First-principles data

Within ωB97X-D3(BJ), the gas-phase reaction between VOCl3 and SiH4 yielding the addition product VH(SiH3O)Cl3 is found to have a separation in the product of the silicon and hydrogen atoms whose bond was cleaved of 4.01 Å, a MBO(Si···H) for the cleaved bond in the product of 0.00, a V–H internuclear separation for the product's new bond of 1.54 Å, a MBO of the newly formed V–H bond in the product of 0.87, a Si–O internuclear separation for the product's new bond of 1.68 Å and a MBO of the newly formed Si–O bond in the product of 0.91.
the second transition state in the aqueous cleavage of the Si-H bond of Si(OSiH3)2(SiH3)-H (a cluster model of silicon's native oxide) by HF2⁻ (3 further explicit waters, etchant at 1 mol/L, associative path; at this point: Si-F forms, Si-O breaks and H transfer) was studied in B3LYP-D4/C-PCM, where its internuclear distance of the scissile Si–H bond to the leaving group equals 1.473 Å, its unsigned wavenumber of the imaginary mode equals 56 1/cm, its r(Si–F, forming) equals 3.501 Å and its angle between the forming bond and the leaving-group bond equals 119 degrees.
the transition state of the gas-phase ligand exchange SiH2Cl2 + AlI3 → SiHCl2I + AlHI2 (singlet path) was studied in ωB97X-D3(BJ), where its interatomic distance R(Si-H) of the cleaving bond equals 1.93 Å, its Mayer bond order (MBO) of the Si–H bond being broken equals 0.29, its interatomic distance R(Al-I) of the cleaving bond equals 2.65 Å, its Mayer bond order (MBO) of the Al–I bond being broken equals 0.59, its length of the developing silicon–iodine bond equals 2.52 Å and its Mayer bond order of the developing silicon–iodine bond equals 0.92.
the third transition state in the aqueous cleavage of the Si-H bond of Si(OSiH3)3-H (a cluster model of silicon's native oxide) by OH⁻ with N(CH3)4⁺ (3 further explicit waters, etchant at 1 mol/L, its parts already together, associative path; at this point: H transfer) was studied in B3LYP-D4/C-PCM, where its internuclear distance of the scissile Si–H bond to the leaving group equals 4.329 Å and its unsigned wavenumber of the imaginary mode equals 361 1/cm.
Within B3LYP-D4/C-PCM, the third intermediate in the aqueous oxidation of the Si-H bond of SiHF2-H by HO2⁻ (3 further explicit waters, etchant at 1 mol/L, multistep oxidation; at this point: adduct) is found to have an internuclear distance of the scissile Si–H bond to the leaving group of 1.478 Å, a new Si–O bond length of 1.954 Å and an angle between the newly bound group and the leaving group at the reaction center of 82 degrees.
the oxidative addition reaction Ir(Me-amd)(CO)2(g) + SiH4(g) → IrH(Me-amd)(SiH3)(CO)2(g) (Me-amd: N,N'-dimethylacetamidinate) was studied in ωB97X-D3(BJ), where its separation in the product of the silicon and hydrogen atoms whose bond was cleaved equals 2.67 Å, its MBO(Si···H) for the cleaved bond in the product equals 0.07, its Ir–Si internuclear separation for the product's new bond equals 2.37 Å, its MBO of the newly formed Ir–Si bond in the product equals 0.90, its Ir–H internuclear separation for the product's new bond equals 1.62 Å and its MBO of the newly formed Ir–H bond in the product equals 0.82.
the first transition state in the aqueous cleavage of the Si-H bond of Si(GeH3)(OH)2-H (a cluster model of SiGe) by OH⁻ (3 further explicit waters, etchant at 1 mol/L, associative path; at this point: Si-O forms) was studied in B3LYP-D4/C-PCM, where its internuclear distance of the scissile Si–H bond to the leaving group equals 1.503 Å, its unsigned wavenumber of the imaginary mode equals 184 1/cm, its r(Si–O, forming) equals 2.378 Å and its angle between the forming bond and the leaving-group bond equals 175 degrees.
the second transition state in the aqueous cleavage of the Si-H bond of Si(SiH3)3-H (a cluster model of silicon) by HF2⁻ with NH4⁺ (3 further explicit waters, etchant at 1 mol/L, its parts already together, associative path; at this point: Si-H breaks and H transfer) was studied in B3LYP-D4/C-PCM, where its internuclear distance of the scissile Si–H bond to the leaving group equals 1.912 Å and its unsigned wavenumber of the imaginary mode equals 376 1/cm.
the intermediate in the aqueous oxidation of the Si-H bond of Si(OSiH3)3-H (a cluster model of silicon's native oxide) by HO2⁻ (3 further explicit waters, etchant at 1 mol/L, multistep oxidation; at this point: adduct) was studied in B3LYP-D4/C-PCM, where its internuclear distance of the scissile Si–H bond to the leaving group equals 1.486 Å.
Within ωB97X-D3(BJ), the SiH3N(CH3)2···Cl pre-reaction complex for gas-phase abstraction leading to SiH2N(CH3)2 + HCl (spin multiplicity 2) is found to have a silicon–hydrogen distance for the bond that the reaction cleaves of 1.47 Å, a Si-H Mayer bond order (bond broken by the reaction) of 0.96, a Cl–H distance (bond formed in the reaction) of 3.08 Å and a chlorine-hydrogen bond order from Mayer analysis for the bond that the reaction forms of 0.00.
Within ωB97X-D3(BJ), gaseous SiH2FBr⁻ (doublet, anion of: bromofluorosilane) is found to have a central atom–ligand distance d(Si–H) of 1.496 Å, an internuclear separation R(Si–F) of 1.693 Å, an internuclear separation R(Si–Br) of 2.602 Å, an angle Br-Si-F of 165 degrees, an angle Br-Si-H of 90 degrees and an angle F-Si-H of 99 degrees.
the first intermediate in the aqueous cleavage of the Si-H bond of Si(GeH3)F2-H (a cluster model of SiGe) by OH⁻ (3 further explicit waters, etchant at 1 mol/L, associative path; at this point: adduct) was studied in B3LYP-D4/C-PCM, where its internuclear distance of the scissile Si–H bond to the leaving group equals 1.486 Å, its new Si–O bond length equals 1.699 Å and its angle between the newly bound group and the leaving group at the reaction center equals 118 degrees.